Compound; Symmetry; Case; Functional; Remark; Result; experiment
Fe2NiB2; Immm; -; DFT (r2SCAN); -; net spin moment 0.89 Bohr magnetons per atom; -
Mg4Pt5Cu; P4/mmm; (110) surface, 8.3 Å film; N12; doubtful; electronic density of states near the Fermi level (within about 0.2 eV) 0.344 states/eV per atom; -
tetragonal Mo5WTa4; P4/mmm, No. 123; -; r2SCAN+SOC; doubtful: it includes the strain energy of another functional's geometry; E_f -0.18 eV/atom; -
monoclinic In2Sb2SeTe5; Cm, No. 8; neutral tellurium antisite on the indium site (TeIn) (6-fold site), 30-atom cell; SOGGA; -; electronic density of states near the Fermi level (within about 0.4 eV) 0.279 states/eV per atom; -
orthorhombic vanadium monoboride; Pnma, No. 62; -; DFT (PBEsol); -; Debye temperature (elastic) 1039 K; -
orthorhombic CuSrO2; Cmcm, No. 63; substitutional palladium on the copper site (PdCu), 1 in 8; DFT (r2SCAN); -; "lattice parameter a 3.597 Å; lattice parameter b 16.24 Å; c lattice constant 3.934 Å; average distance from the dopant site to its 4 nearest neighbors 2.025 Å; relative change in volume per atom 0.806 %"; -
delafossite CoPdO2; R-3m, No. 166; substitutional hafnium on the palladium site (HfPd), 1 in 7; hybrid DFT (HSE06); -; electronic density of states near the Fermi level (within about 0.4 eV) 0.129 states/eV per atom; -
tetragonal NiPtCoFe; I-4m2, No. 119; (100)-oriented surface, 7.3 Å film; HISS; doubtful: it includes the strain energy of another functional's geometry; surface energy 1.37 J m⁻²; -
rhombohedral LaOH; R-3m, No. 166; (11-20)-oriented surface, 4.0 Å film; hybrid DFT (HSE06); -; surface energy 0.76 J m⁻²; -
BiSb3S3Te3; -; Sn substituting for Bi in a sheet, 1 in 4; DFT-LDA; -; vacuum work function 5.19 eV; -
hexagonal Hf5Ge3N; P63/mcm, No. 193; neutral hafnium vacancy defect (VHf) (17-fold site), 36-atom cell; r2SCAN+SOC; -; electronic density of states near the Fermi level (within about 0.4 eV) 0.414 states/eV per atom; -
orthorhombic Ga2Ba3Ge2; Immm, No. 71; (010)-oriented surface, 5.0 Å film; DFT (r2SCAN); -; "⟨d_NN⟩ 2.844 Å; extent of the slab's atomic coordinates along the surface normal 4.970 Å; minimum interatomic distance 2.540 Å"; -
rhombohedral ZnCoRh2Sc4; R-3m, No. 166; -; DFT (PBEsol); -; electronic density of states near the Fermi level (within about 0.4 eV) 0.547 states/eV per atom; -
hexagonal AlPtZr; P-62c, No. 190; -; hybrid DFT (HSE06); -; electronic density of states near the Fermi level (within about 0.4 eV) 0.296 states/eV per atom; -
trigonal CrLiRb2Br6; P-3m1, No. 164; (10-10)-oriented surface, 6.3 Å film; DFT (PBEsol); -; surface energy 0.10 J m⁻²; -
rhombohedral AlTi2C; R3m, No. 160; (11-20)-oriented surface, 4.5 Å film; r2SCAN+D3(BJ)-ATM; -; electronic density of states near the Fermi level (within about 0.2 eV) 0.831 states/eV per atom; -
orthorhombic Sn2Ge8Se3S3Te4; Amm2, No. 38; -; DFT (r2SCAN); doubtful: the gap is so narrow that the bands may be inverted; hole effective mass m_h* harmonically averaged over directions 0.146 m_e; -
orthorhombic CrInO3; Pnma, No. 62; -; optB88-vdW; not the ground state; net spin moment 0.60 Bohr magnetons per atom; -
rhombohedral FeNb8S9; R3m, No. 160; close pair; DFT (PBEsol); doubtful: the cells may be in different spin or electronic states, so their differences needn't come from the stated change; pair interaction energy (negative = attractive) 0.515 eV; -
ScPd; Cmcm; (001) surface, 8.9 Å film; DFT (r2SCAN); -; calculated bandgap energy 0.00 eV; bulk ScPd (CsCl type, Pm-3m): band gap 0 eV (a metal, no gap)
trigonal AuPt2Sr6; P-31m, No. 162; (11-20)-oriented surface, 7.4 Å film; HISS; -; electronic density of states near the Fermi level (within about 0.2 eV) 0.548 states/eV per atom; -
TaAs2; I4/mmm; (101) surface, 9.5 Å film; PET-OMat-S (machine-learned potential); -; surface energy 0.59 J m⁻²; -
LiTiSi2O6; C2/c; (001) surface, 5.0 Å film; DFT (PBEsol); -; net spin moment 0.10 Bohr magnetons per atom; -
HfV2WO10; P4; neutral O vacancy (next to 1 V), 28-atom cell; hybrid DFT (HSE06); -; "calculated highest occupied to lowest unoccupied eigenvalue gap 2.075 eV; total spin moment per cell 2 Bohr magnetons; largest on-site spin moment 0.733 Bohr magnetons"; -
orthorhombic Ni4PtFe3; Pmmm, No. 47; neutral nickel antisite on the platinum site (NiPt), 32-atom cell; DFT (r2SCAN); -; "electronic density of states near the Fermi level (within about 0.4 eV) 0.712 states/eV per atom; degree of spin polarisation around E_F -58.93 %; total spin moment per cell 48.88 Bohr magnetons; largest on-site spin moment 3.207 Bohr magnetons"; -
tetragonal Pd2SrGeP; I4mm, No. 107; substitutional cadmium on the palladium site (CdPd), 1 in 10; DFT (PBEsol); -; electronic density of states near the Fermi level (within about 0.4 eV) 0.416 states/eV per atom; -
tetragonal germanium(IV) oxide; -; substitutional tellurium on the germanium site (TeGe), 1 in 8; DFT (PBEsol); -; substitution energy E_sub 4.11 eV; -
tetragonal AlCoIrTi; P4mm, No. 99; -; DFT (PBEsol); -; E_f -0.73 eV/atom; -
monoclinic Zn7Ir5Sr; C2, No. 5; substitutional aluminum on the zinc site (AlZn) (next to 4 Ir and 6 Zn), 1 in 14; PET-OMat-S (machine-learned potential); -; substitution energy E_sub -0.71 eV; -
monoclinic CrRbI3; C2/m, No. 12; (100)-oriented surface, 13.6 Å film; DFT (r2SCAN); doubtful: the cell's symmetry or starting geometry may have kept it from a lower structure; surface energy 0.13 J m⁻²; -
monoclinic Ni3PtSi4; P21/m, No. 11; (001)-oriented surface, 11.3 Å film; DFT-LDA; -; vacuum work function 4.63 eV; -
tetragonal RuMoHf2; P4/mmm, No. 123; -; PET-OMat-S (machine-learned potential); -; E_f -0.39 eV/atom; -